Relaxed structures from a DFT study of the reaction Cl* → Cl(g) (desorption of a radical) at a surface Ga atom on otherwise clean GaP(110)

They can include metastable forms and reference structures, such as a clean host or a free molecule. Learned potentials proposed many of the starting structures, and made any amorphous part.

A slab (ClGa30H12P30, net moment 1 μB), relaxed in r2SCAN+rVV10 with the first 24 atoms held:
73
Lattice="11.5332 0 0 0 10.8736 0 0 0 22.5" pbc="T T F"
H 1.922 3.625 6
H 5.767 3.625 6
H 9.611 3.625 6
H 1.922 9.062 6
H 5.767 9.062 6
H 9.611 9.062 6
H 0 0.534 6.114
H 3.844 0.534 6.114
H 7.689 0.534 6.114
H 0 5.97 6.114
H 3.844 5.97 6.114
H 7.689 5.97 6.114
P 0 1.359 7.282
P 3.844 1.359 7.282
P 7.689 1.359 7.282
Ga 1.922 2.718 7.282
Ga 5.767 2.718 7.282
Ga 9.611 2.718 7.282
P 0 6.796 7.282
P 3.844 6.796 7.282
P 7.689 6.796 7.282
Ga 1.922 8.155 7.282
Ga 5.767 8.155 7.282
Ga 9.611 8.155 7.282
P 1.923 4.015 9.218
P 5.765 4.009 9.224
P 9.609 4.022 9.21
Ga 0.004 5.374 9.175
Ga 3.847 5.374 9.178
Ga 7.681 5.376 9.181
P 5.765 9.445 9.219
P 9.612 9.447 9.218
P 1.925 9.451 9.214
Ga 0.001 10.81 9.179
Ga 3.847 10.814 9.179
Ga 7.688 10.803 9.163
P 0.002 1.289 11.118
P 3.844 1.283 11.12
P 7.685 1.297 11.084
Ga 1.929 2.656 11.123
Ga 5.755 2.656 11.141
Ga 9.615 2.653 11.102
P 0.006 6.715 11.116
P 3.843 6.704 11.129
P 7.684 6.702 11.137
Ga 1.925 8.087 11.113
Ga 5.762 8.075 11.119
Ga 9.608 8.072 11.113
P 9.619 4.052 13.017
P 1.925 9.481 13.022
P 5.748 9.46 13.041
P 9.613 9.47 13.027
Ga 7.674 10.793 13.013
P 1.931 4.014 13.063
P 5.766 3.98 13.076
Ga 0.023 5.399 13.106
Ga 3.86 5.381 13.129
Ga 7.658 5.378 13.142
Ga 0 10.83 13.093
Ga 3.845 10.859 13.117
Ga 1.924 7.736 14.538
Ga 9.606 7.717 14.541
Ga 1.937 2.265 14.597
Ga 9.738 2.334 14.551
Ga 5.763 7.709 14.567
P 7.653 1.393 14.837
Ga 5.569 2.6 15.006
P 0.003 6.599 15.146
P 0.016 1.112 15.182
P 3.81 1.09 15.183
P 3.829 6.596 15.163
P 7.696 6.593 15.174
Cl 5.718 3.826 16.796

A slab (Ga30H12P30), relaxed in r2SCAN+rVV10 with the first 24 atoms held:
72
Lattice="11.5332 0 0 0 10.8736 0 0 0 22.5" pbc="T T F"
H 1.922 3.625 6
H 5.767 3.625 6
H 9.611 3.625 6
H 1.922 9.062 6
H 5.767 9.062 6
H 9.611 9.062 6
H 0 0.534 6.114
H 3.844 0.534 6.114
H 7.689 0.534 6.114
H 0 5.97 6.114
H 3.844 5.97 6.114
H 7.689 5.97 6.114
P 0 1.359 7.282
P 3.844 1.359 7.282
P 7.689 1.359 7.282
Ga 1.922 2.718 7.282
Ga 5.767 2.718 7.282
Ga 9.611 2.718 7.282
P 0 6.796 7.282
P 3.844 6.796 7.282
P 7.689 6.796 7.282
Ga 1.922 8.155 7.282
Ga 5.767 8.155 7.282
Ga 9.611 8.155 7.282
P 1.922 4.014 9.216
P 5.767 4.014 9.216
P 9.611 4.014 9.216
Ga 0 5.374 9.177
Ga 3.844 5.374 9.177
Ga 7.689 5.374 9.177
P 1.922 9.451 9.216
P 5.767 9.451 9.216
P 9.611 9.451 9.216
Ga 0 10.811 9.177
Ga 3.844 10.811 9.177
Ga 7.689 10.811 9.177
P 0 1.277 11.123
P 3.844 1.277 11.123
P 7.689 1.277 11.123
Ga 1.922 2.646 11.112
Ga 5.767 2.646 11.112
Ga 9.611 2.646 11.112
P 0 6.713 11.123
P 3.844 6.713 11.123
P 7.689 6.713 11.123
Ga 1.922 8.083 11.112
Ga 5.767 8.083 11.112
Ga 9.611 8.083 11.112
P 1.922 4.023 13.038
P 5.767 4.023 13.038
P 9.611 4.023 13.038
P 1.922 9.46 13.038
P 5.767 9.46 13.038
P 9.611 9.46 13.038
Ga 0 5.384 13.108
Ga 3.845 5.384 13.108
Ga 7.689 5.384 13.108
Ga 0 10.821 13.108
Ga 3.845 10.821 13.108
Ga 7.689 10.821 13.108
Ga 1.922 2.275 14.558
Ga 5.766 2.275 14.558
Ga 9.611 2.275 14.558
Ga 1.922 7.711 14.558
Ga 5.767 7.711 14.558
Ga 9.611 7.711 14.558
P 0 1.139 15.16
P 3.844 1.139 15.16
P 7.689 1.139 15.16
P 0 6.576 15.16
P 3.844 6.576 15.16
P 7.689 6.576 15.16
